Simulation summary

O vacancy with added H and F near the interface of nitrided SiO2 on the polar faces of 4H-SiC, nitrided a-SiO₂ on 4H-SiC(0001), Si face, interface 1, 0.9 Å into the SiO₂ by HSE06 hybrid DFT (remark: one site in one model; a metastable level; this method missed its lab check) → ε(+2/+1) − E_VBM, 4H-SiC 1.60 eV